Computed values

Calculations on LaO4P (I41/amd) with PET-OMAD-S (machine-learned potential) yield a lowest zone-center optical phonon frequency (negative if imaginary) of 70.21 cm⁻¹.
With PBEsol+D3, we obtain for GeO8SiSn2 (I-4) (remark: doubtful) a hole conductivity effective mass (directional harmonic mean) of 7.321 m_e.
With GGA-PBE, we obtain for Cd2SeTe (P-6m2) a formation enthalpy of -0.33 eV/atom.
Calculations on FeH4NiO4 (P2/m) with HSE yield a theoretical band-gap energy of 2.59 eV.
Calculations on I2InTl (P4/mmm) with RPBE yield a lowest zone-center optical phonon frequency (negative if imaginary) of -33.88 cm⁻¹.
Calculations on AlBIn2N4 (Cm) with rev-vdW-DF2 (remark: doubtful: it includes the strain energy of another functional's geometry) yield a formation enthalpy of -0.35 eV/atom.
Calculations on AuCoFePd (Pmmm) (+1.5% shear strain between [001] and [100]) with GGA-PBEsol yield a mean nearest-neighbour distance of 2.647 angstrom, a min. Co–1NN distance of 2.647 angstrom and a distance from Co to its farthest first-shell neighbor of 2.691 angstrom.
Calculations on InN6Sc4Y (Cm) (-3% uniaxial strain along [010]) with GGA-PBEsol yield an average volume per atom of 11.8 Å^3/atom.
With r²SCAN, we obtain for K2VCS (P-6m2) (remark: doubtful: it includes the strain energy of another functional's geometry) a formation enthalpy of 0.03 eV/atom.
With GGA-PBEsol, we obtain for cubic Ba2BiO6Ta a hole conductivity effective mass (directional harmonic mean) of 0.359 m_e.
Calculations on Cd2MgO6Zn3 (Cm) (+3% uniaxial strain along [001]) with GGA-PBEsol yield a distance from Cd to its farthest first-shell neighbor of 2.199 angstrom and a strain averaged over the two transverse directions of -1.219 %.
With GGA-PBEsol, we obtain for PbTe2Zn (P63mc) (remark: doubtful: it includes the strain energy of another functional's geometry) a formation enthalpy of -0.20 eV/atom.